| Compound | Space group | System | Functional | Remark | Result |
|---|---|---|---|---|---|
| fcc Ir | Fm-3m | Pd migration by the vacancy mechanism, path: the lowest for long-range travel, on Ir's site, paired with a vacancy of Ir | RPBE | the same calculation in PBEsol missed its lab check | migration volume (positive if pressure raises the barrier) 3.7 Å3; biaxial strain sensitivity of the activation energy for migration, (111) plane, tension positive, signed minimum over orientations -148 meV/%; strain derivative of the migration barrier for biaxial strain in the (111) plane (tensile positive), maximum over orientations -79 meV/%; smallest signed change in migration barrier per unit tensile strain over all orientations, uniaxial stress along [100] -176 meV/%; highest change in migration barrier per unit tensile strain over all orientations, uniaxial stress along [100] 46 meV/% |
| CuAu-ordered Ga0.5Al0.5As | No. 115 | interstitial silver atom (Ag_i), an ordered alloy, with the pure elements as reservoirs | r²SCAN with HSE06 band edges | a lower state may be missing; not checked against measurements | defect formation energy E^f for a mid-gap Fermi level 2.08 eV; preferred defect charge q with the electron chemical potential at mid-gap 1 e |